DFT results

At the mBEEF level, InGa3Sb2As2 (R3m) shows a density of states within about 0.2 eV of the Fermi level of 0.024 states/eV per atom.
At the vdW-DF2 level, CdI2-type PdTe2 shows a density of states within about 0.2 eV of the Fermi level of 0.593 states/eV per atom and a mean Fermi velocity of 5.357 10⁵ m/s.
At the WC level, TiPd2Cu (I4/mmm) (on the lattice of HfPd2Cu) shows a density of states within about 0.2 eV of the Fermi level of 0.526 states/eV per atom and a mean Fermi velocity of 3.798 10⁵ m/s.
At the BEEF-vdW level, Heusler HfPd2Sn (Fm-3m) (+1.6% biaxial strain in the (001) plane) shows a density of states within about 0.2 eV of the Fermi level of 0.403 states/eV per atom, a mean Fermi velocity of 5.039 10⁵ m/s, an energy relative to the unstrained cell of -0.791 meV/atom and a mean in-plane stress, positive in tension of -0.168 GPa.
According to DFT-r2SCAN, Cu3Co4Ge2 (P-3m1) has a density of states within about 0.2 eV of the Fermi level of 0.639 states/eV per atom, a spin polarisation near the Fermi level of -33.73 % and a largest spin moment on one atom of 1.553 μB.
At the MVS level, TiTaNbRh (F-43m) shows a density of states within about 0.2 eV of the Fermi level of 0.933 states/eV per atom.
At the HSEsol+SOC level, SrLiO2 (P4/mmm) (on the lattice of SrAgO2) shows a density of states within about 0.2 eV of the Fermi level of 0.799 states/eV per atom and a mean Fermi velocity of 2.571 10⁵ m/s.
At the DFT-HSE06 level, MnCo (Pmma) (at 2 GPa) shows a density of states within about 0.2 eV of the Fermi level of 0.428 states/eV per atom and a mean Fermi velocity of 5.771 10⁵ m/s.